DFT results

Compound; Space group; System; Method; Remark; Result
otherwise H-passivated Ge(001)-2×1 surface; -; reaction CH3* + H* → CH4(g) (recombinative desorption) at neighbouring atoms of two dimers in one row (Ge-CH3 and Ge-H), 2.56 nm² simulation cell; transition-state theory on rev-vdW-DF2//r²SCAN+rVV10; r2SCAN+rVV10 missed its lab check on barriers; "log10 k (k in s⁻¹) at 300 °C -5.7; log10 k (k in s⁻¹) at 400 °C -2.8; log10 k (k in s⁻¹) at 500 °C -0.8"
slab model of the tetragonal Hf0.5Zr0.5O2 (101) surface (P42/nmc, free-standing, 6 cation layers); -; indexing cell 3.6 × 3.6 × 5.2 Å, Hf–Zr alternating-plane order, bare faces, 1 Ba-for-Hf and 1 O vacancy per 45 Å² cell, dopants in the second cation layer from the surface; PBEsol on r²SCAN+rVV10 geometries; "the same calculation in r2SCAN+rVV10 missed its lab check; the doped film is only metastable; includes the doped film's leaving its phase with the dopants in the middle"; barium segregation energy from the film interior, negative if favorable -0.217 eV per Ba
inward diffusion of O at the N-terminated ε-TaN(10-11) surface; -; 1.2 O atoms/nm², from its most stable site on the surface to that up to 2.15 Å deep; r²SCAN+rVV10 on rescaled rev-vdW-DF2 geometries; not checked against measurements; overall energy barrier without zero-point correction 2.67 eV
clean (110) surface of GaSb; -; neutral In atom on Ga's site, 1.58 nm² simulation cell; r²SCAN+rVV10; this method missed its lab check; "segregation energy from the sixth atomic layer to the top atomic layer, negative if favourable -0.19 eV; E_seg (layer 6 → layer 2), negative if favorable -0.11 eV; energy change on moving the atom from the sixth layer to the third layer -0.01 eV; E_seg(6→4), negative = favourable 0.00 eV"
ruthenium at the coincidence-lattice interface of iridium (111) with the nitrogen-terminated (111) face of TiN; -; 1 solute per 1.02 nm², 16:13 surface unit cell match, twist angle 13.9°, TiN strain 0.8% and 0.8%; RPBE; "the same calculation in r2SCAN missed its lab check; an idealized interface, with no sites tried inside the TiN"; Rice-Wang change in cleavage work per impurity atom (negative when embrittling), impurity left on the TiN side of the cleaved interface 1.12 eV
initially bare Si(111), with adatoms and rest atoms (2×2), after adsorbing 1.3 Br per nm²; -; 1.53 nm² cell; HSE06//r²SCAN+rVV10; r2SCAN+rVV10 missed its lab check on level shifts; vacuum level offset between the modified and unmodified surfaces (modified minus unmodified), referenced to the bulk-like region of the slab 0.19 eV
amorphous In-Ga-Zn oxide (In:Ga:Zn = 2:3:1); -; "Zn atom (bonded to 4 O; 3.77 Å from the defect) at an O vacancy (charge 0; the missing O was bonded to 3 In; nearest metals In at 1.8 Å, In at 2.0 Å, In at 2.5 Å, Zn at 3.4 Å and Ga at 3.5 Å)"; LAK on r²SCAN geometries; "such values missed their lab check; a learned potential made the glass"; ⁶⁷Zn quadrupole coupling constant (C_Q) 30.2 MHz
monoclinic ZrO2; P21/c; Ta on Zr's site next to interstitial H, charge -1, spin 1/2, about C1 symmetry, nucleus: Zr with 7 O at 2.07 to 2.26 Å, 3.53 Å from the atom with the most spin; r²SCAN on HSE06 geometries; not checked against measurements; quadrupolar coupling constant of ⁹¹Zr -19.1 MHz